## GeSi5C5Sn (space group R3), +2% biaxial strain in the (0001) plane
DFT (PBE) results
remark: without LO-TO splitting
highest zone-center phonon frequency: 727 cm⁻¹

## L12 NbRu3, -0.8% biaxial strain in the (001) plane
PBE+D3(BJ) results
volume: 14.3 Å³ per atom

## hcp yttrium
TPSS results
density of states within about 0.2 eV of the Fermi level: 1.950 states/eV per atom
mean Fermi velocity: 2.670 10⁵ m/s

## Pt2SSe3 (space group P3m1)
DFT-LDA results
volume: 18.5 Å³ per atom